Simulation summary

## α-cristobalite SiO2 cut along the (101) plane and hydroxylated to 4.9 Q³ Si–OH groups per nm², etch step (*NH)(*O)2SiF + HF(g) + H2O(g) → (*NH)(*O)SiF2 + *OH + H2O(g) (HF breaking the Si-O back bond, with H2O as the proton's relay; NH in place of one of the site's O neighbours), 1.63 nm² cell
r2SCAN+rVV10 results
remark: this method missed its lab check on barriers; a better way to the gas may need less
largest forward energy span between any two states of the reaction profile, including desorption: 1.42 eV

## indium vacancy with 2 incorporated hydrogen atoms near the interface of amorphous Al2O3 on amorphous In3GaZn2O8, 2.3 Å into the amorphous In3GaZn2O8 from interface 1
HSE results
remark: one site in one model
net spin magnetic moment in charge state 0: 1 μ_B
largest atomic Hirshfeld spin population, on O, charge state 0: 0.49 μ_B

## initially clean Al(110) after adsorption of 2.2 I atoms per nm², 0.90 nm² cell
r2SCAN+rVV10 results
remark: from a provisional projection
ICOHP_avg,before of retained Al–Al back bonds for surface Al that ends up bonded to 1 added I: -2.21 eV
average back-bond ICOHP to Al after surface modification (unbroken bonds, surface Al with 1 added I): -2.07 eV

## Sr + Rh system (two neutral atoms in free space), lowest electronic state found, relative to the separate atoms
scalar-relativistic PBE0 results
remark: not checked against measurements
interaction potential at an internuclear distance of 2.2 Å: -1.618 eV

## aqueous [Pt(NH3)(H2O)3]²⁺, square planar, singlet
ωB97M-V/SMD//B3LYP-D4 with no outer waters results
q_IAO(Pt): 0.92 e
intrinsic atomic orbital charge on the ammonia ligand: 0.37 e
mean net charge per inner-sphere water molecule in the intrinsic atomic orbital basis: 0.24 e
partial charge on the most positive H atom from intrinsic atomic orbital analysis: 0.459 e

## Si(100)-(2×1), with one NH2 and one H on each dimer, and every NH2 on the same side of the row, band of the symmetric N-H stretch of NH2 bonded to Hf and Si (one mode per cell) at the reacting site after the step N-H* + HfCl4 → N-HfCl3* + HCl, 1.2 nm² cell
r2SCAN+rVV10 results
remark: the product may have lower forms
mean internuclear distance r of the bonds taking part in the stretch: 1.020 Å
Cartesian force constant of the bonded pair projected onto the bond axis: 39.2 eV/Å²

## monoclinic P21/c polymorph of ZrO2 doped with strontium (6.25% of metal sites, each cation plane normal to the polar phase's b axis filled before the adjacent one is started) and compensated by oxygen vacancies (3.12% of oxygen sites), stress-free, Zr30Sr2O62 cell
r2SCAN+rVV10 results
volumetric mass density: 5.723 g/cm^3
effective polar optical phonon frequency: 334 cm⁻¹

## P + Pd system (two neutral atoms in free space), lowest electronic state found, spin-unrestricted
scalar-relativistic r2SCAN results
expectation value of the total spin-squared operator S² at r = 0.6 Å: 0.76
expectation value of the total spin-squared operator S² at r = 0.7 Å: 0.76
expectation value of the total spin-squared operator S² at r = 0.8 Å: 0.76
expectation value of the total spin-squared operator S² at r = 0.9 Å: 3.76
expectation value of the total spin-squared operator S² at r = 1 Å: 3.76
expectation value of the total spin-squared operator S² at r = 1.1 Å: 3.76

## cyclo-CH2CH2CHCHCH adsorbed on the N/Ti-terminated TiN(100) surface
rev-vdW-DF2 results
nearest-neighbour C_ads–Ti_surf distance: 2.35 Å
r_max(C–C), adsorbate-internal bonds: 1.56 Å

## elementary step BF3* + * → BF2* + F* on Ru(0001)
rev-vdW-DF2 results
remark: this method missed its lab check
activation energy (Ea) relative to the adsorbed reactant state: 0.67 eV
Ea,app (from the gas-phase reactant): 0.47 eV

## clean W(110), bis(tert-butylimido)bis(dimethylamido)molybdenum adsorbed on a full inhibitor layer of (dimethylamino)trimethylsilane (bound by SiMe3(NMe2) → SiC5H14N* + ½ H2; 2.0 per nm²), less one molecule per cell,, 1.48 nm² cell, gas at 10 Pa
transition-state theory on rev-vdW-DF2//r2SCAN+rVV10 results
remark: not checked against measurements; the inhibitors move aside, over an unknown barrier; with estimated vibrations
log₁₀ of the equilibrium fractional surface coverage of the undissociated molecule at 250 °C, reactions excluded: 0.0

## solid Cu2(C10H21N2O)2 (C10H21N2O has SMILES CC(C)N=C([N-]C(C)C)OC(C)C), molecular crystal, space group P21/c, 4 formula units per primitive cell, an ordered model of a disordered crystal
rev-vdW-DF2 results
mass per unit volume: 1.347 g/cm^3
lattice parameter along the unique axis: 10.314 Å

## H-for-N substitution at the (11-20) 180° domain wall of wurtzite-structure AlN, the armchair inversion boundary, charge +2, one defect per 107 Å² of wall
r2SCAN+rVV10 results
distance from H to its nearest bonded neighbor at the lowest-energy domain-wall site: 1.90 Å
Bader atomic charge of H in the minimum-energy configuration at the domain wall: -0.88 e
smallest H bond length, lower-energy domain: 2.00 Å
Bader charge on H in the energetically favoured domain: -0.88 e

## sinoite (Si2ON2), P incorporated on the O sublattice
HSE results
remark: not checked against measurements
lower end of the stable charge-state range: -1 e

## the reaction SiI3OH* → SiI2OH* + I* on Si-terminated hexagonal MoSi2(10-11)
optB88-vdW//rev-vdW-DF2 results
remark: not checked against measurements; the surface itself rearranges
surface reaction energy ΔE, each adsorbate in its own cell: -1.39 eV

## imidazole adsorbed on β-Si3N4(0001) with 6.0 NH2 and 6.0 NH per nm², coverage 0.67 per nm², intact
r2SCAN+rVV10 results
distortion energy of the surface on adsorption: 0.13 eV
E_def(adsorbate): 0.03 eV
interaction energy (E_int) of the distorted fragments, adsorbate and surface: -0.75 eV
nonlocal dispersion contribution to the adsorption energy: -0.23 eV

## the aqueous equilibrium [WO3(O2)]²⁻ + H2O2 ⇌ [WO(O2)2(OH)2]²⁻, ligand, in any protonation state: peroxide
DLPNO-CCSD(T)/CBS//B3LYP-D4 plus ωB97M-V/SMD solvation with no outer waters results
remark: not checked against measurements, and ωB97M-V/SMD's mean absolute error on binding constants is 8.1 log units
base-10 logarithm of the equilibrium constant at 25 °C: 2.1

## gas-phase dissociative ionization e⁻ + HfCpH3 → HfCpH2⁺ + H + 2 e⁻
ωB97M-V//ωB97X-D3(BJ) results
remark: not checked against measurements
thermochemical reaction threshold ΔE(0 K): 9.70 eV

## reduced-density amorphous InGaZnO4 (ρ = 5.53 g cm⁻³), O atom (bonded to 2 In and 1 Zn; 3.95 Å from the defect) at an O vacancy holding two H (charge +2; as one H on metal and a hydroxyl; the missing O was bonded to 2 In and 1 Zn; nearest metals In at 2.1 Å, In at 2.1 Å, Zn at 2.6 Å, Zn at 3.6 Å and Zn at 3.6 Å)
r²SCAN results
remark: such values missed their lab check; a learned potential made the glass
¹⁷O NMR quadrupolar coupling parameter C_Q: 5.04 MHz
quadrupole asymmetry parameter η: 0.50

## hydroxylated (-111) face of monoclinic-phase HfO2 bearing 2.3 terminal and 2.3 bridging OH groups per square nanometer, surface O atom (bonded to 2 Hf, and to Hf of the adsorbate; accepting an H bond from O; 0.6 Å below the adsorbate-free surface's top heavy atom) beside intact adsorbed HfBr4, coverage 0.76 per nm²
r2SCAN+rVV10 results
remark: at best metastable, as a reacted form is lower; a bond of the surface opens
d_min(O–Hf): 2.13 Å
distance from O to its farthest bonded Hf neighbor: 2.27 Å
d(O–Hf_ads): 1.96 Å
H···acceptor distance of the hydrogen bond accepted from O: 1.75 Å

## amorphous indium gallium zinc oxide with an atomic ratio of In:Ga:Zn = 2:1:2, O atom (bonded to 1 In, 1 Ga and 1 Zn; 3.07 Å from the defect) at an O vacancy (charge 0; the missing O was bonded to 2 In and 2 Zn; nearest metals Zn at 1.6 Å, Zn at 1.7 Å, In at 1.9 Å, In at 2.6 Å and Ga at 3.4 Å)
r²SCAN results
remark: not checked against measurements; a learned potential made the glass; with the core hole its sign may differ
initial-state contribution to the O 1s binding energy shift from the average over O atoms in the defect-free film: -0.46 eV
initial-state O 1s core-level binding energy shift relative to the same atom in the defect-free structure: -0.03 eV

## monoclinic ZrO2, space group P21/c, anion-doped with nitrogen (3.12% of anion sites) and containing 1.56% compensating oxygen vacancies, clamped to the polar phase's (111) plane at +2% biaxial strain, in its own lowest orientation, Zr32O61N2 cell
r²SCAN results
remark: not checked against measurements
mean static dielectric constant at fixed strain: 21.6
ε⊥ at constant strain (long axis ≈55°, twofold axis ≈55° to the film normal, normal within the obtuse monoclinic angle): 22.0
average ion-clamped dielectric constant ε∞: 5.08
lowest principal low-frequency permittivity at constant strain, electronic plus ionic: 18.4
middle principal static relative permittivity at fixed strain: 22.7
largest eigenvalue of the static dielectric tensor at fixed strain: 23.7

## zinc-blende ZnS, missing Zn atom, in its lowest form at each charge
HSE results
remark: not checked against measurements
isotropic elastic dipole in charge state -2 with the Fermi level at the VBM (positive for lattice expansion): -3.4 eV

## gas-phase reaction Ir(MeCp)(cod) → IrH(cod) + cyclo[C(CH2)CHCHCHCH], cod: 1,5-cyclooctadiene
transition-state theory on r2SCAN-D4//PBE0-D3(BJ) with Lindemann falloff results
remark: the same calculation in ωB97M-V missed its lab check on main-group rates; the saddle lies below the separated products
log10(k/s⁻¹) at 300 °C and 100 Pa N2: -14.2